InAl5N6 (P3m1), -3% biaxial strain in the (0001) plane, other dimensions held | PBEsol | effective mass of electrons 0.43 m_0
Li$_{7}$NbO$_{6}$ (R3), +2% equibiaxial strain in (11-20), other strain components zero | r2SCAN (remark: doubtful) | effective mass of electrons 2.97 m_0
CsY$_{2}$TlTe$_{4}$ (P-6m2), +2.4% biaxial strain parallel to (0001) | HSE06 | effective mass of electrons 0.54 m_0
AgCdAsS$_{4}$ (I-4) | HSE06 | effective mass of electrons 0.31 m_0